Calculated properties

MgLa2ZrO6 [R3] by HSE → calculated direct band gap 6.237 eV, direction-averaged hole mass mh (harmonic mean) 1.214 mₑ
Nb4InZnC2 [P-6m2] by BEEF-vdW → volume per atom 15.4 Å³/atom
LaPd2Ga [R-3m] by PET-OMAD-S (machine-learned potential) → heat of formation -0.81 eV atom⁻¹
BaSr2Sb2 [P-3m1] by GGA-PBEsol → direction-averaged hole mass mh (harmonic mean) 0.247 mₑ, Voigt–Reuss–Hill shear modulus 14.93 GPa, Young's modulus E in the Hill approximation 38.29 GPa, elastic modulus C11 58.16 GPa, elastic modulus C12 23.44 GPa
ordered Ba0.875Sr0.125Si2 [Pm] by GGA-PBEsol (remark: doubtful) → low-frequency dielectric constant 20.5
LaIrAs2 [R-3m] by PET-MAD-S 1.6 (machine-learned potential) → bulk modulus K 100 GPa
magnesium monosulfide [P42/mnm] by DD-r2SCANH → calculated electronic band gap 5.56 eV
HfSn3SSe7 [P3m1] by rVV10 → volume per atom 26.3 Å³/atom
InFeB2O6 [R-3], under uniaxial strain of +2% in the [11-20] direction by GGA-PBEsol (remark: not the ground state) → volume per atom 9.8 Å³/atom
white P [P-1], at 1 GPa by r2SCAN+D3(BJ)-ATM → calculated electronic band gap 2.89 eV; vs lab value: P (fibrous red phosphorus, P-1) at ambient pressure: band gap 1.9 eV
RbKPtC2 [P3m1] by r²SCAN → heat of formation -0.21 eV atom⁻¹
antifluorite Na2Se [Fm-3m] by LDA → bulk modulus K 29 GPa